Computed values

According to r2SCAN on HSE06 geometries, the C–La complex (C_O–La_Hf) in m-HfO2 (charge +2, spin 1/2, on the O site with 3 Hf at a mean 2.08 Å, about C1 symmetry, nucleus: Hf with 7 O at 2.02 to 2.27 Å, 3.21 Å from the atom with the most spin) has a Voronoi spin population of the atom of 0.015 electrons.
According to PBEsol on HSE06 geometries, the Be–O complex (Be_Si–O_i) in 4H-SiC (4H polytype, charge -1, spin 1/2, on the quasi-cubic site of Si, about Cs symmetry, nucleus: Si with 1 O at 1.67 Å and 3 C at 1.83 to 1.87 Å, 2.49 Å from the atom with the most spin) has a Voronoi spin population of the atom of 0.017 electrons.
According to r2SCAN on HSE06 geometries, Cu on Ge's site in diamond-cubic Ge in Fd-3m (at the measured lattice, charge -2, spin 1/2, about Cs symmetry, nucleus: Ge with 4 Ge at 2.45 to 2.46 Å, 2.46 Å from the atom with the most spin, mean of 2 alike) (remark: probably depends on the cell's size; sensitive to the k-mesh) has a Voronoi spin population of the atom of 0.027 electrons.
At the r2SCAN on HSE06 geometries level, the F–N complex (F_O–N_O) in ordered Hf0.5Zr0.5O2 in Pc (polar orthorhombic phase, Hf and Zr in alternate (001) planes, charge +1, spin 1/2, on the O site with 1 Hf and 2 Zr at a mean 2.11 Å and the O site with 2 Hf and 1 Zr at a mean 2.11 Å, about C1 symmetry, nucleus: Hf with 5 O at 2.04 to 2.20 Å, 1 N at 2.17 Å and 1 F at 2.31 Å, 2.17 Å from the atom with the most spin) (remark: this charge is never the stable one) shows a Voronoi spin population of the atom of -0.009 electrons.
According to DD-PBE0 on HSE06 geometries, a substitutional Ru impurity at the Zr site (Ru_Zr) in m-ZrO2 (charge 0, spin 1, about C1 symmetry, nucleus: Zr with 7 O at 2.06 to 2.30 Å, 3.34 Å from the atom with the most spin) has a Voronoi spin population of the atom of 0.002 electrons.
According to PBEsol on HSE06 geometries, the As–F complex (As_N–F_i) in wurtzite GaN (charge 0, spin 1/2, about Cs symmetry, nucleus: F with 3 Ga at 2.04 to 2.15 Å and 1 As at 2.15 Å, part of the defect, 2.15 Å from the atom with the most spin) (remark: this charge is never the stable one) has a Voronoi spin population of the atom of 0.123 electrons.
According to PBEsol on HSE06 geometries, B on Al's site next to Y on Al's site in wurtzite AlN in P63mc (charge -1, spin 1/2, about Cs symmetry, nucleus: Y with 5 N at 2.16 to 2.62 Å, part of the defect, 3.17 Å from the atom with the most spin) has a Voronoi spin population of the atom of 0.029 electrons.
At the HSE06 level, Au on Si's site next to Sn on Si's site in diamond cubic Si in Fd-3m (charge 0, spin 1/2, about Cs symmetry, nucleus: Sn with 3 Si at 2.54 to 2.55 Å and 1 Au at 2.67 Å, part of the defect, 3.83 Å from the atom with the most spin) shows a Voronoi spin population of the atom of 0.003 electrons, an integrated s spin density inside the atomic PAW sphere of -0.002 electrons, a local p-channel spin population (PAW-sphere projection) of -0.003 electrons, a d-projected spin magnetization within the atom's PAW sphere of 0.005 electrons and an atomic f spin population ρ_f (PAW sphere) of 0.001 electrons.
According to PBEsol on HSE06 geometries, Y on Hf's site next to Y on Hf's site in HfSiO4 in I41/amd (charge 0, spin 1, about C2h symmetry, nucleus: Y with 8 O at 2.13 to 2.45 Å, part of the defect, 2.35 Å from the atom with the most spin, mean of 2 alike) has a Voronoi spin population of the atom of -0.007 electrons.